Calculated properties

monoclinic HfO2, scandium-vacancy pair (Sc_Hf–V_O), at the O site with 4 Hf neighbors (average distance 2.20 Å), spin moment 0 μB in the -1 charge state and 1 μB in the -2 charge state / HISS (remark: the pair isn't bound at some charges; such values missed their lab check) / optical ionization energy (vertical) for electron detrapping from charge -2: 1.07 eV
InGaZnO4 (space group P2/m), aluminum-vacancy pair (Al_Zn–V_Ga), cation-ordered structure, total magnetic moment 1 μB for q = +1 and 0 μB for q = 0 / HSE06 (remark: one charge is never the lowest (negative U); such energies were too low in their lab check) / optical ionization energy (vertical) for electron detrapping from charge 0: 2.75 eV / Eem for hole capture at q = 0 (vertical, if radiative): 0.27 eV
diamond cubic Si (space group Fd-3m), aluminum-nitrogen pair (Al_Si–N_Si), spin-polarized, total moment 0 μB at charge state 0 and 1 μB at charge state -1 / HISS (remark: such values missed their lab check) / optical ionization energy (vertical) for electron detrapping from charge -1: 1.02 eV / Eem for hole capture at q = -1 (vertical, if radiative): 0.40 eV